rhombohedral BiMnSe2 in R-3m by r2SCAN+rVV10 -> interband part of Im ε(ω) at a photon energy of 3 eV 11, interband part of Im ε(ω) at a photon energy of 5 eV 4.2
tetragonal Ta3Ru2Rh in P4/mmm by DFT-r2SCAN -> interband part of Im ε(ω) at a photon energy of 3 eV 24, interband part of Im ε(ω) at a photon energy of 5 eV 15
tetragonal Ru2TaAl in P4/mmm by DFT-r2SCAN -> interband part of Im ε(ω) at a photon energy of 0.5 eV 1.8, interband part of Im ε(ω) at a photon energy of 0.75 eV 25, interband part of Im ε(ω) at a photon energy of 1 eV 20, interband part of Im ε(ω) at a photon energy of 1.25 eV 17, interband part of Im ε(ω) at a photon energy of 1.5 eV 18, interband part of Im ε(ω) at a photon energy of 2 eV 17
tetragonal ZrTiAu2Ge4 in P4mm by DFT-r2SCAN -> interband part of Im ε(ω) at a photon energy of 0.5 eV 56, interband part of Im ε(ω) at a photon energy of 0.75 eV 56, interband part of Im ε(ω) at a photon energy of 1 eV 53, interband part of Im ε(ω) at a photon energy of 1.25 eV 39, interband part of Im ε(ω) at a photon energy of 1.5 eV 38, interband part of Im ε(ω) at a photon energy of 2 eV 29
MgCuGa2 in Cmcm by DFT-r2SCAN -> interband part of Im ε(ω) at a photon energy of 0.5 eV 24, interband part of Im ε(ω) at a photon energy of 0.75 eV 33, interband part of Im ε(ω) at a photon energy of 1 eV 44, interband part of Im ε(ω) at a photon energy of 1.25 eV 44, interband part of Im ε(ω) at a photon energy of 1.5 eV 38, interband part of Im ε(ω) at a photon energy of 2 eV 32
tetragonal Sr2NiZn3Ga4 in P-4m2 by DFT-r2SCAN -> interband part of Im ε(ω) at a photon energy of 3 eV 10, interband part of Im ε(ω) at a photon energy of 5 eV 6.7
Ca3Mg7Zn2 in R-3m by DFT-r2SCAN -> interband part of Im ε(ω) at a photon energy of 0.5 eV 128, interband part of Im ε(ω) at a photon energy of 0.75 eV 63, interband part of Im ε(ω) at a photon energy of 1 eV 43, interband part of Im ε(ω) at a photon energy of 1.25 eV 21, interband part of Im ε(ω) at a photon energy of 1.5 eV 12, interband part of Im ε(ω) at a photon energy of 2 eV 8.9
cubic Ir3InB in Pm-3m by DFT-r2SCAN -> interband part of Im ε(ω) at a photon energy of 3 eV 15, interband part of Im ε(ω) at a photon energy of 5 eV 8.7
orthorhombic Cr2ZrTaO8 in Cmmm by r2SCAN+U -> interband part of Im ε(ω) at a photon energy of 0.5 eV 2.4, interband part of Im ε(ω) at a photon energy of 0.75 eV 4.2, interband part of Im ε(ω) at a photon energy of 1 eV 1.7, interband part of Im ε(ω) at a photon energy of 1.25 eV 0.68, interband part of Im ε(ω) at a photon energy of 1.5 eV 1.0, interband part of Im ε(ω) at a photon energy of 2 eV 0.35
monoclinic Sc6ZnP2Se3 in C2/m by DFT-r2SCAN -> interband part of Im ε(ω) at a photon energy of 3 eV 8.2, interband part of Im ε(ω) at a photon energy of 5 eV 8.1
orthorhombic Ti2P in Pnma by DFT-r2SCAN -> interband part of Im ε(ω) at a photon energy of 0.5 eV 62, interband part of Im ε(ω) at a photon energy of 0.75 eV 39, interband part of Im ε(ω) at a photon energy of 1 eV 31, interband part of Im ε(ω) at a photon energy of 1.25 eV 31, interband part of Im ε(ω) at a photon energy of 1.5 eV 26, interband part of Im ε(ω) at a photon energy of 2 eV 20
tetragonal LaIr2Sn2 in I4/mmm by DFT-r2SCAN -> interband part of Im ε(ω) at a photon energy of 3 eV 12, interband part of Im ε(ω) at a photon energy of 5 eV 8.8
tetragonal ZrRuPdGa in I-4m2 by DFT-r2SCAN -> interband part of Im ε(ω) at a photon energy of 0.5 eV 24, interband part of Im ε(ω) at a photon energy of 0.75 eV 16, interband part of Im ε(ω) at a photon energy of 1 eV 18, interband part of Im ε(ω) at a photon energy of 1.25 eV 19, interband part of Im ε(ω) at a photon energy of 1.5 eV 20, interband part of Im ε(ω) at a photon energy of 2 eV 21
tetragonal CaCu4As3 in P4/mmm by DFT-r2SCAN -> interband part of Im ε(ω) at a photon energy of 0.5 eV 44, interband part of Im ε(ω) at a photon energy of 0.75 eV 14, interband part of Im ε(ω) at a photon energy of 1 eV 16, interband part of Im ε(ω) at a photon energy of 1.25 eV 17, interband part of Im ε(ω) at a photon energy of 1.5 eV 13, interband part of Im ε(ω) at a photon energy of 2 eV 11
rhombohedral LaPd4CuIn2 in R-3m by DFT-r2SCAN -> interband part of Im ε(ω) at a photon energy of 0.5 eV 101, interband part of Im ε(ω) at a photon energy of 0.75 eV 56, interband part of Im ε(ω) at a photon energy of 1 eV 37, interband part of Im ε(ω) at a photon energy of 1.25 eV 27, interband part of Im ε(ω) at a photon energy of 1.5 eV 16, interband part of Im ε(ω) at a photon energy of 2 eV 10
orthorhombic MgCu2Zn6 in Immm by DFT-r2SCAN -> interband part of Im ε(ω) at a photon energy of 3 eV 13, interband part of Im ε(ω) at a photon energy of 5 eV 3.4